Computed values

- Rh5Sc2B2Si (No. 127), nitrogen on the boron site, substituted fraction x = 1/8: DFT (r2SCAN) (remark: doubtful: the result may have an error that comes from the set-up or the analysis) mean distance from the doped site to its 6 nearest neighbours 2.201 Å
- 6R-TaSe2, strontium on the tantalum site (site 1 of 2), substituted fraction x = 1/8: DFT (r2SCAN) density of states within about 0.4 eV of the Fermi level 0.437 states/eV per atom